DFT results

| formula | symmetry | functional | bulk modulus [GPa] |
|---|---|---|---|
| orthorhombic Mg₂ZrO₄ | Pbam, No. 55 | rigid-ion Morse (force field) | 143 |
| tetragonal W₃B₂ | P4/mbm, No. 127 | HSE06 | 360 |
| tetragonal V₂RhSi₂ | P4/mbm, No. 127 | PBEsol | 208 |
| orthorhombic Sr₂CdO₃ | Immm, No. 71 | PBEsol | 104 |
| orthorhombic CaSnTi₂O₆ | Amm2, No. 38 | PBEsol | 91 |
| tetragonal Na₄Zn | I4/mmm, No. 139 | r²SCAN | 10 |
| monoclinic K₂Ga₂S₂TeSe | Pm, No. 6 | PBEsol | 8 |
| monoclinic Cr₂Ta₂C₃ | C2/m, No. 12 | PBEsol | 269 |
| tetragonal ZrRuRh₂B | P4/mmm, No. 123 | PBEsol | 247 |
| cubic LiMgZrAu | F-43m, No. 216 | PBEsol | 94 |
| trigonal Hf₃TiC₂Ge₂ | P3m1, No. 156 | PBEsol | 164 |
| trigonal WPt₂SSe₅ | P3m1, No. 156 | rVV10 | 46 |
| trigonal K₂PbSnAs₂ | P3m1, No. 156 | PET-OMat-S (machine-learned potential) | 21 |
| YRhSe | F-43m | PBEsol | 111 |
| tetragonal Ag₄CuSi | P4/mmm, No. 123 | PBEsol | 100 |
| cubic MgPtPdSi | F-43m, No. 216 | HSEsol | 174 |